Calculated properties

WC predicts that AlBAs₂ in P4̄m2 ((100) plane strained biaxially by -3%, remaining dimensions unchanged) has a strain energy of 27.47 meV atom⁻¹ and an average in-plane stress (tensile positive) of -8.449 GPa.
DFT (PBEsol) gives ordered MgSe₀.₂₅Te₀.₇₅ in R3m ((0001) plane strained biaxially by -2.4%, remaining dimensions unchanged) a strain energy of 10.34 meV atom⁻¹ and an average in-plane stress (tensile positive) of -2.299 GPa.
hybrid DFT (HSE06) gives PtNi5 in P-6m2 (-1.5% biaxial strain in the (0001) plane) (remark: doubtful: the run may have ended in a false, metastable or unconverged electronic or spin state) a strain energy of 75.74 meV atom⁻¹.
rVV10 predicts that Bi2OS2 in P4/nmm (+6.75% shear strain between [001] and [100]) has a strain energy of 4.322 meV atom⁻¹ and a shear component of the stress tensor of 0.889 GPa.
DFT (PBEsol) gives wurtzite CdSe in P63mc (-0.8% biaxial strain in the (11-20) plane) a strain energy of 0.905 meV atom⁻¹ and an average in-plane stress (tensile positive) of -0.533 GPa.
DFT (PBEsol) gives 2H delafossite AgAlO₂ (biaxially strained by -0.75% in the (112̄0) plane) a strain energy of 1.688 meV atom⁻¹ and an average in-plane stress (tensile positive) of -3.335 GPa.
DFT (r2SCAN) gives AlN in P4₂/mnm (ε_[110] = +3%, uniaxial) a strain energy of 9.273 meV atom⁻¹ and a uniaxial normal stress (compression negative) of 9.428 GPa.
DFT (r2SCAN) predicts that NaZnSeH in R-3m (+0.75% biaxial strain in the (11-20) plane) has a strain energy of 0.438 meV atom⁻¹ and an average in-plane stress (tensile positive) of 0.507 GPa.
PET-OMAD-S (machine-learned potential) predicts that SrZrPd₂ in P4/mmm (biaxially strained by -1.5% in the (001) plane) has a strain energy of 4.572 meV atom⁻¹ and an average in-plane stress (tensile positive) of -2.285 GPa.
PET-MAD-S 1.6+D3(BJ) (machine-learned potential) predicts that WSTe in P-3m1 (+2.4% biaxial strain in the (0001) plane, other dimensions held) has a strain energy of 13.37 meV atom⁻¹ and an average in-plane stress (tensile positive) of 3.947 GPa.
EAM (force field) gives B11 TiAg in P4/nmm (+2.4% shear strain between [100] and [001]) a strain energy of 1.535 meV atom⁻¹ and a shear component of the stress tensor of 1.141 GPa.
DFT (r2SCAN) gives NaAlAsH in P63mc (+1% uniaxial strain along [11-20]) a strain energy of 0.541 meV atom⁻¹ and a uniaxial normal stress (compression negative) of 0.925 GPa.
MACE-MPA-0 (machine-learned potential) predicts that ZnPt₂In in Pmm2 (biaxially strained by +1% in the (010) plane) has a strain energy of 1.760 meV atom⁻¹ and an average in-plane stress (tensile positive) of 1.638 GPa.
DFT (r2SCAN) predicts that ordered Ga₀.₅Al₀.₅N in I4̄2d (biaxially strained by -1.5% in the (001) plane) has a strain energy of 4.649 meV atom⁻¹ and an average in-plane stress (tensile positive) of -4.550 GPa.
DFT (PBEsol) gives ZnAl₄As₄S in R3m ((0001) plane strained biaxially by +2.4%, remaining dimensions unchanged) a strain energy of 13.25 meV atom⁻¹ and an average in-plane stress (tensile positive) of 3.786 GPa.
hybrid DFT (HSE06) gives Ca₃GaO in Pm3̄m (biaxially strained by -1.6% in the (001) plane) (remark: doubtful: the k-mesh, or the interpolation on it, may be too coarse) a strain energy of 4.582 meV atom⁻¹ and an average in-plane stress (tensile positive) of -2.000 GPa.
r2SCAN+D4 gives MgZnS2 in Pna21 (-0.5% biaxial strain in the (001) plane) a strain energy of 0.413 meV atom⁻¹ and an average in-plane stress (tensile positive) of -0.636 GPa.
Stillinger-Weber (force field) predicts that Cd3STe2 in Imm2 (-2% biaxial strain in the (001) plane) has a strain energy of 5.457 meV atom⁻¹ and an average in-plane stress (tensile positive) of -1.424 GPa.
DFT (PBEsol) predicts that cubic perovskite CsCdCl₃ (biaxially strained by +4.5% in the (001) plane) has a strain energy of 20.65 meV atom⁻¹ and an average in-plane stress (tensile positive) of 2.486 GPa.
rev-vdW-DF2 predicts that Bi₂S₂Te in C2/m (ε_[100] = -1.5%, uniaxial) has a strain energy of 1.101 meV atom⁻¹ and a uniaxial normal stress (compression negative) of -0.793 GPa.
PET-OMAD-S (machine-learned potential) gives HfPt₂Ga in P6₃/mmc ((112̄0) plane strained biaxially by +1.5%, remaining dimensions unchanged) a strain energy of 9.241 meV atom⁻¹ and an average in-plane stress (tensile positive) of 5.673 GPa.
DFT (r2SCAN) gives ordered Mg₀.₅Cd₀.₅O in R3m (biaxially strained by +3.6% in the (0001) plane) a strain energy of 18.29 meV atom⁻¹ and an average in-plane stress (tensile positive) of 5.754 GPa.
PBEsol+D3(BJ) predicts that LaCuO₂ in P6₃/mmc (biaxially strained by +0.5% in the (0001) plane) has a strain energy of 0.400 meV atom⁻¹ and an average in-plane stress (tensile positive) of 0.886 GPa.
CHGNet 0.3.0 (machine-learned potential) gives Li₂PtH₆ in Fm3̄m ((001) plane strained biaxially by +3.6%, remaining dimensions unchanged) a strain energy of 3.680 meV atom⁻¹ and an average in-plane stress (tensile positive) of 1.484 GPa.